At the r2SCAN+rVV10 level, the reaction HfCl4 → HfCl3* + Cl* at a full inhibitor layer of methanethiol (bound by MeSH → CH3S* + ½ H2; 8.1 per nm²) on bare tungsten(110) (lateral cell area: 1.48 nm²) (remark: other bonds change too; the inhibitors move aside, over an unknown barrier) shows a Bader charge of the reacting W atom at the transition state of 0.32 e, a Bader charge of the reacting Hf atom at the transition state of 2.35 e and a Bader charge of the reacting Cl atom at the transition state of -0.66 e. At the DFT-r2SCAN level, the V_W–B complex in Si2 W1 (I4/mmm, no. 139) (B with 4 Si and 3 W neighbors) (remark: not checked against measurements) shows an interstitial B–vacancy binding energy without zero-point correction (positive = attractive) of 0.82 eV and an interstitial B–vacancy binding energy including zero-point energy (positive = attractive) of 0.81 eV. At the detailed balance with unit sticking on r2SCAN+rVV10//rev-vdW-DF2 level, surface-bound Al(N(CH3)2)3 on CoAl (110), Al/Co-terminated (remark: the same calculation in rev-vdW-DF2 missed its lab check on binding energies; the slab's lower magnetic state isn't used) shows a log10 of the thermal desorption rate constant k_des in s⁻¹ at 200 °C of -8.7, a log10 of the thermal desorption rate constant k_des in s⁻¹ at 300 °C of -3.9 and a log10 of the thermal desorption rate constant k_des in s⁻¹ at 400 °C of -0.6. At the DFT-HSE06 level, wurtzite AlN containing 50 at.% indium relative to total cations (zero stress, one Al24In24N48 special quasirandom structure (SQS), single-domain) (remark: not checked against measurements) shows a stiffness coefficient C11 of 300 GPa, a stiffness coefficient C12 of 125 GPa, a stiffness coefficient C13 of 102 GPa, a stiffness coefficient C33 of 305 GPa and a stiffness coefficient C44 of 80 GPa. At the PBEsol on r2SCAN+rVV10 geometries level, an orthorhombic (Pca2_1) Hf0.5Zr0.5O2(111) ferroelectric capacitor with Ru(0001) electrodes at zero bias (6 cation planes thick, ordered alloy, hcp Ru strained to fit the film, abrupt single-domain model, polarization counted from cubic fluorite, polarized from bottom to top, with one added O atom in the top electrode, one per 45 Å², neutral cell) (remark: not checked against measurements) shows a formation energy of the added O (relative to O2 at 0 K, uncorrected) of 0.10 eV. According to rev-vdW-DF2, the dissociation of adsorbed MoO2Br2 into adsorbed MoOBr2 and O on Br-precovered Mo(110) (5.3 Br atoms per nm²) (simulation cell of 1.12 nm² in the surface plane) (remark: this method missed its lab check on clean surfaces' barriers; the saddle has no imaginary mode on a rigid slab; the layer rearranges into a higher form than its reference, and a lower one may exist) has a saddle-point energy with respect to the gaseous reactant of -3.43 eV and a difference in gas-referenced transition-state energy between the covered and clean surfaces (covered − clean) of 1.65 eV. At the CCSD(T)//ωB97X-D3(BJ) level, F⁺ fragment ion production via e⁻ + BF2Cl → BFCl + F⁺ + 2e⁻ in the gas phase (remark: not checked against measurements) shows a 0 K thermochemical limit for the reaction of 24.56 eV. At the r2SCAN+rVV10 on rescaled r2SCAN geometries level, the V_Al–B complex in Al3 Ti1 (I4/mmm, no. 139) (the lowest of the inequivalent Al sites, B next to 4 Ti and 8 Al, including the vacancy's formation, B taken from α-rhombohedral B, removed Al referred to the pure element) (remark: not checked against measurements) shows a solution energy E_sol excluding zero-point energy of 1.70 eV. According to ωB97X-D3(BJ), gaseous RuO(OH)2 (name: dihydroxooxoruthenium) (remark: a ground state's spin is unsure) has a stockholder (Hirshfeld) charge on Ru of 0.72 e, a q_Hirshfeld(terminal O on central Ru) of -0.32 e, a Hirshfeld partial charge of each hydroxide ligand of -0.20 e, a Hirshfeld Nα − Nβ for the Ru atom of 1.51, an integrated spin density on the monoatomic O ligand of the central Ru (Hirshfeld partitioning) of 0.39 and a Hirshfeld spin population per hydroxo ligand of 0.05. At the one-shot HSE06 on r2SCAN+rVV10 orbitals and geometries level, a freestanding (001)-oriented film of θ-phase Al2O3 (C2/m, 5 cation layers thick) (indices in the a, b, c = 11.8, 2.9, 5.6 Å setting, adsorbate-free) (remark: not checked against measurements; the k-mesh can miss a band edge) shows an electron affinity (E_vac − bulk EC), higher-E_vac face of 2.83 eV and a χ (bulk CBM, lower-E_vac side) of 2.49 eV. According to LAK on r2SCAN geometries, an In atom (neighbours O at 2.09, 2.15, 2.18, 2.20, 2.25 and 2.26 Å; nearest metal Ga at 2.79 Å; 4.91 Å from the defect) at an O vacancy holding one H (charge 0; as H on metal; the missing O was bonded to 2 In and 1 Zn; nearest metals In at 1.9 Å, In at 2.3 Å, Zn at 2.4 Å, In at 3.2 Å and Zn at 3.3 Å) in a-InGaZnO4 at a low density of 5.53 g/cm³ (remark: not checked against measurements; a learned potential made the glass; the isotropic part lacks core polarization; this form is never the stable one in HSE06) has an isotropic hyperfine parameter a for In-115 of 64.3 MHz, a smallest-magnitude principal value of the ¹¹⁵In hyperfine tensor of 63.1 MHz, a ¹¹⁵In hyperfine interaction along the principal axis of second-strongest coupling of 63.8 MHz and an A_max(¹¹⁵In) (hyperfine principal value of largest magnitude) of 66.0 MHz. At the rev-vdW-DF2//r2SCAN+rVV10 level, a rearranged form of bare β-Ga2O3(010), after adsorbing 5.1 HF per nm² (1.37 nm² cell) (remark: a rebuilt layer, which a real surface needn't reach) shows a shift of the vacuum level from the unmodified surface, relative to the potential deep in the slab of -0.07 eV. According to ωB97M-V//PBE0-D3(BJ), the gas-phase reaction B(iPr)3 → BH(iPr)2 + propene (remark: this method missed its lab check) has an enthalpy of activation, ΔH‡, at T = 298 K for one step of 129.5 kJ mol⁻¹, a ΔG‡ (298 K, 1 bar), one step of 135 kJ mol⁻¹, a ΔG‡ (500 K, 1 bar), one step of 136 kJ mol⁻¹ and a ΔG‡ (700 K, 1 bar), one step of 138 kJ mol⁻¹. According to r2SCAN+rVV10, the etch step (*Si)SiF3 + HCl(g) → *SiH + SiClF3(g) (HCl breaking the last Si-Si back bond; once the site has reacted with 2 HF) on Si(100)-(2×1), with one H on each dimer atom (1.18 nm² cell) (remark: other bonds change too; the product probably lies well above its usual form) has a ΔZPE of reaction (separated reactants → separated products) of 0.06 eV. According to PBE0-D3(BJ)//ωB97X-D3(BJ), the reaction SiClBr2I(g) → SiClBr2(g) + I(g) (remark: not checked against measurements) has a dissociation energy at 0 K of 2.96 eV. According to ωB97M-V/C-PCM//B3LYP-D4, the breaking of the Ge-O bond in a cluster model of GeO2, Ge(OGeH3)(OH)2-OGeH3, by aqueous H2O2 along a pathway that preserves the latter's O-O bond (3 extra explicit H2O, [etchant] = 1 M, associative pathway) (remark: this method missed its lab check; a lower path may exist) has a Gibbs free energy barrier at 25 °C (largest rise from the reactants or any preceding minimum) of 79.8 kJ mol⁻¹ and a log10 of the reaction rate per bond in 1/s from the Eyring equation at 25 °C with 1 M etchant of -1.2. According to DFT-PBEsol, Hf0.5Zr0.5O2 (Pca2₁) doped with C at 3.12% of the cation sublattice (stress-free, one SQS (Zr16Hf15CO64), homogeneous switching, polar layers become spacers and spacers become polar) (remark: not checked against measurements) has a polarization reversal barrier of 77.9 meV per formula unit, a relative energy of the reversed state (initial state = 0, dopants not redistributed) of 55.7 meV per formula unit and a ferroelectric polarization Ps along c, half of the total reversal 2P_s of 47.7 μC/cm2. According to transition-state theory with Eckart tunneling on r2SCAN-D4//ωB97X-D3(BJ), the gas-phase ligand exchange Rh(MeCp)(chd) + AlH3 → RhH(chd) + AlH2(MeCp) (chd: 1,3-cyclohexadiene) (remark: not checked against measurements; in ωB97M-V at 300 °C it's limited by the products' separation, so only an upper bound; one step's saddle wasn't found in DFT) has a common logarithm of the high-pressure limiting rate coefficient in cm³ molecule⁻¹ s⁻¹ at 100 °C of -27.5, a common logarithm of the high-pressure limiting rate coefficient in cm³ molecule⁻¹ s⁻¹ at 200 °C of -23.0, a common logarithm of the high-pressure limiting rate coefficient in cm³ molecule⁻¹ s⁻¹ at 300 °C of -20.1 and a common logarithm of the high-pressure limiting rate coefficient in cm³ molecule⁻¹ s⁻¹ at 400 °C of -18.0. According to PBE0-D3(BJ) on r2SCAN+rVV10 geometries, one HCl molecule in Si27C18O45H54 supercell representing low-k OSG (SiCOH) with 2 terminal methyls per 3 Si (at the bottleneck in one periodic cell, closest contact 1.78 Å between H of the gas and O of the glass, opening centred 1.64 Å from the nearest atom of the undisturbed structure) (remark: not checked against measurements; the glass is a bond-switching model; what the saddle joins is unconfirmed; one of the path's saddles is unconfirmed, so the barrier may be too low; a lower path may be missing; the top is approximate, as no saddle converged) has a bottleneck energy of the easiest permeation path through the glass, relative to the permeant in vacuum of 0.10 eV and an overall diffusion barrier along the optimal minimum-energy path (MEP) through the glass, referenced to the lowest-energy site of 0.61 eV. At the LC-ωPBE-D3(BJ)/SMD//B3LYP-D4 level, the rupture of the Si–N linkage of Si(NHSiH3)2F–NHSiH3 (a molecular model of silicon nitride) by HF and H3O⁺ acting together in water (3 extra explicit H2O, [preassociated etchant] = 1 M, associative mechanism) (remark: this method missed its lab check) shows a G(reactant complex) − G(separated reactants) at 25 °C of 21.1 kJ mol⁻¹, a ΔG of TS1 for Si-F bond formation at 25 °C with respect to the separate reactants of 34.7 kJ mol⁻¹, a Gibbs free energy of the first intermediate (adduct) relative to the separated reactants at 25 °C of -8.3 kJ mol⁻¹, a G(INT2, adduct) − G(separated reactants) at 25 °C of -8.8 kJ mol⁻¹, a ΔG‡(TS2, H transfer) measured from the separated reactants at 25 °C of -8.1 kJ mol⁻¹ and a free energy of adduct intermediate IM3 with respect to the isolated reactants at 25 °C of -22.0 kJ mol⁻¹. At the LAK on r2SCAN geometries level, an O atom (bonded to 2 In and 1 Ga; 3.10 Å from the defect) at an O vacancy holding one H (charge +1; as H on metal; the missing O was bonded to 3 In and 1 Ga; nearest metals Ga at 1.8 Å, In at 2.4 Å, In at 2.5 Å, In at 2.5 Å and Ga at 3.6 Å) in non-crystalline In–Ga–Zn oxide with [In]:[Ga]:[Zn] = 2:1:2 (remark: such values missed their lab check; a learned potential made the glass) shows a nuclear quadrupole coupling constant C_Q of ¹⁷O of 5.37 MHz. At the DFT-PBEsol level, Si at the coincidence interface of Ru(0001) with β-Si3N4(0001) (Γ = 1/1.58 atoms/nm², 25:3 interface supercell, twisted by 30°, Si3N4 lattice strained 2.6% and 2.6%) (remark: the same calculation in r2SCAN missed its lab check; an idealized interface, with no sites tried inside the Si3N4) shows a solute-induced change in the work of separation per solute atom in the Rice-Wang model, solute on the Ru side after fracture (negative = embrittling) of -0.04 eV. According to rev-vdW-DF2//r2SCAN+rVV10, an inhibitor layer of 1-octanethiol (bound by OctSH → C8H17S* + ½ H2) on clean (100) surface of TiN (lateral cell area: 1.78 nm²) (remark: r2SCAN+rVV10 missed its lab check on layers' densities and losses; the layer may not be full) has an areal density at saturation (limit: no sites left, or further molecules bound more than 1.0 eV less strongly than the first) of 5.6 molecules per nm². According to LAK + Boltzmann transport with a constant mean free path, Ga4 Li1 Y1 (P-6m2, no. 187) (r²SCAN geometry) (remark: not checked against measurements) has an orbital MR (B ⊥ I, Bλ = 100 T nm, three-axis average) of 2.7 %, an orbital MR (B ⊥ I, Bλ = 1000 T nm, three-axis average) of 160 %, an ordinary (orbital) longitudinal magnetoresistance averaged over three axes at a field–mean-free-path product of 100 T nm of 0.27 % and an ordinary (orbital) longitudinal magnetoresistance averaged over three axes at a field–mean-free-path product of 1000 T nm of 5.6 %.